Computed values

r2SCAN-D4/SMD//B3LYP-D4 run on the aqueous oxidation of the Ge-Sn bond of GeH2(OH)-SnH3 (a cluster model of GeSn) by H2O2, 3 further explicit waters, etchant at 1 mol/L, one-step oxidation (remark: this method missed its lab check; B3LYP-D4 and ωB97M-V disagree, so the saddle may be misplaced) finished: Gibbs energy barrier at 25 °C (largest rise from the reactants or any minimum reached first) = 81.5 kJ/mol, log10 of the Eyring rate per bond in s⁻¹ (25 °C, 1 mol/L of etchant) = -1.5
PBE0-D3(BJ)/SMD//B3LYP-D4 run on reaction of InF2(H2O)–OIn(OH)2(H2O) (model compound for In2O3) with HF and the H3O⁺ ion that cleaves the In–O linkage in water, 3 more waters included explicitly, 1 mol dm⁻³ etchant with its components already associated, metal first takes up the new ligand (remark: this method missed its lab check; rough, as its top isn't a saddle; the metal has fewer neighbors than in many solids, so may react far more easily than its film; the metal may hold too few waters; ωB97M-V's barriers on metals are below measured ones; forms with a further bridge, which can be much lower, were left out) finished: Gibbs energy barrier at 25 °C (largest rise from the reactants or any minimum reached first) = 47.9 kJ/mol, log10 of the Eyring rate per bond in s⁻¹ (25 °C, 1 mol/L of preassociated etchant) = 4.4
r2SCAN-D4/SMD//B3LYP-D4 run on the aqueous cleavage of the Si-O bond of Si(OSiH3)3-OSiH3 (a cluster model of SiO2) by HF2⁻, 3 further explicit waters, etchant at 1 mol/L, associative path (remark: this method missed its lab check) finished: Gibbs energy barrier at 25 °C (largest rise from the reactants or any minimum reached first) = 55.4 kJ/mol, log10 of the Eyring rate per bond in s⁻¹ (25 °C, 1 mol/L of etchant) = 3.1
PBE0-D3(BJ)/SMD//B3LYP-D4 run on the aqueous cleavage of the Si-O bond of Si(OSiH3)2(OH)-OSiH3 (a cluster model of SiO2) by water, 3 further explicit waters, in pure water, associative path (remark: this method missed its lab check) finished: Gibbs energy barrier at 25 °C (largest rise from the reactants or any minimum reached first) = 79.7 kJ/mol, log10 of the Eyring rate per bond in s⁻¹ (25 °C, in pure water) = -1.2
LC-ωPBE-D3(BJ)/SMD//B3LYP-D4 run on the aqueous cleavage of the Si-C bond of Si(OH)3-CH2SiH3 (a cluster model of SiC or SiCO) by water (helped by NH3), 3 further explicit waters, etchant at 1 mol/L, associative path (remark: this method missed its lab check) finished: Gibbs energy barrier at 25 °C (largest rise from the reactants or any minimum reached first) = 147.2 kJ/mol, log10 of the Eyring rate per bond in s⁻¹ (25 °C, 1 mol/L of etchant) = -13.0
r2SCAN-D4/SMD//B3LYP-D4 run on aqueous Si-O scission with HCl as the etching species (Si(OH)2F-OSiH3 cluster for SiO2), 1 M pre-complexed etchant, +3 explicit H2O, associative route, alternative to the lowest route found (remark: this method missed its lab check) finished: Gibbs energy barrier at 25 °C (largest rise from the reactants or any minimum reached first) = 94.6 kJ/mol
PBE0-D3(BJ)/SMD//B3LYP-D4 run on the aqueous cleavage of the Si-O bond of Si(CH3)3-OH (a cluster model of a low-k organosilicate) by H3PO4, 3 further explicit waters, etchant at 1 mol/L, direct path with no adduct (remark: this method missed its lab check; a structure keeps a stray imaginary mode) finished: Gibbs energy barrier at 25 °C (largest rise from the reactants or any minimum reached first) = 92.9 kJ/mol, log10 of the Eyring rate per bond in s⁻¹ (25 °C, 1 mol/L of etchant) = -3.5
DLPNO-CCSD(T)/CBS//B3LYP-D4 plus ωB97M-V/SMD solvation run on reaction Si(SiH3)F2-SiH3 + F⁻ (Si-Si cleavage, aqueous, Si cluster model), plus 3 explicit H2O, etchant conc. 1 M, proceeding associatively on a path other than the lowest found (remark: this method missed its lab check; rough, as a constrained structure stands in for a saddle) finished: Gibbs energy barrier at 25 °C (largest rise from the reactants or any minimum reached first) = 60.4 kJ/mol
ωB97M-V/C-PCM//B3LYP-D4 run on the aqueous cleavage of the Si-N bond of Si(NH2)2-NH in the ring Si(NH2)2NH(SiH2NH)3 (a cluster model of silicon nitride) by HF, 3 further explicit waters, etchant at 1 mol/L, associative path (remark: this method missed its lab check; probably overstates the barrier, as another protonated group would leave first; ωB97M-V's Si-N barriers are far below those from measured etch rates) finished: Gibbs energy barrier at 25 °C (largest rise from the reactants or any minimum reached first) = 58.8 kJ/mol, log10 of the Eyring rate per bond in s⁻¹ (25 °C, 1 mol/L of etchant) = 2.5
ωB97M-V/C-PCM//B3LYP-D4 run on hydrolytic Si–N scission by the acid H3O⁺(aq) in a Si(NH2)F2-NH2 cluster representing silicon nitride, second alternative to the lowest reaction path found, via an associative mechanism, 3 extra explicit waters, c(etchant) = 1 mol/L (remark: this method missed its lab check; ωB97M-V's Si-N barriers are far below those from measured etch rates) finished: Gibbs energy barrier at 25 °C (largest rise from the reactants or any minimum reached first) = 65.4 kJ/mol
r2SCAN-D4/SMD//B3LYP-D4 run on aqueous-phase reaction of HF2⁻ with Ge(GeH3)(OH)2-GeH3 (Ge cluster model) that breaks the Ge-Ge bond, 3 additional explicit water molecules, 1 M etchant, associative mechanism (remark: this method missed its lab check; a lower path may exist; ωB97M-V's barriers for Ge and SiGe are far above those from measured etch rates) finished: Gibbs energy barrier at 25 °C (largest rise from the reactants or any minimum reached first) = 125.0 kJ/mol, log10 of the Eyring rate per bond in s⁻¹ (25 °C, 1 mol/L of etchant) = -9.1
ωB97M-V/C-PCM//B3LYP-D4 run on reaction of F⁻ with the Ge(GeH3)3–H cluster model of Ge that breaks the Ge–H bond in water, 3 additional explicit water molecules, 1 M etchant, direct pathway without adduct formation (remark: this method missed its lab check; ωB97M-V's barriers for Ge and SiGe are far above those from measured etch rates) finished: Gibbs energy barrier at 25 °C (largest rise from the reactants or any minimum reached first) = 177.0 kJ/mol, log10 of the Eyring rate per bond in s⁻¹ (25 °C, 1 mol/L of etchant) = -18.2
PBE0-D3(BJ)/SMD//B3LYP-D4 run on water-induced Si–O bond scission in the SiGe-oxide model cluster Si(OH)3-OGe(OH)3 in aqueous media, model with 3 extra explicit waters, reacting associatively in pure water (remark: this method missed its lab check) finished: Gibbs energy barrier at 25 °C (largest rise from the reactants or any minimum reached first) = 75.1 kJ/mol, log10 of the Eyring rate per bond in s⁻¹ (25 °C, in pure water) = -0.4
r2SCAN-D4/SMD//B3LYP-D4 run on Ge-O bond breaking by HF(aq) in a cluster model of germanium (GeH(GeH3)2-OH), 3 added explicit waters, c(etchant) = 1 mol/L, direct no-adduct path instead of the lowest path located (remark: this method missed its lab check) finished: Gibbs energy barrier at 25 °C (largest rise from the reactants or any minimum reached first) = 57.3 kJ/mol
PBE0-D3(BJ)/SMD//B3LYP-D4 run on HF-assisted [B(OH)3-F]⁻ + H2O reaction (B–F bond cleavage, aqueous), 3 further explicit waters, etchant at 1 mol/L, a second alternative to the lowest path found, dissociative path (remark: this method missed its lab check) finished: Gibbs energy barrier at 25 °C (largest rise from the reactants or any minimum reached first) = 37.5 kJ/mol
ωB97M-V/SMD//B3LYP-D4 run on HF-facilitated reaction of water with SiH3-Cl that breaks the Si–Cl bond in aqueous solution, 3 additional explicit water molecules, 1 M etchant, associative mechanism (remark: this method missed its lab check) finished: Gibbs energy barrier at 25 °C (largest rise from the reactants or any minimum reached first) = 32.5 kJ/mol, log10 of the Eyring rate per bond in s⁻¹ (25 °C, 1 mol/L of etchant) = 7.1, log10 of the second-order Eyring rate constant per bond in L mol⁻¹ s⁻¹ (25 °C, dilute limit) = 7.1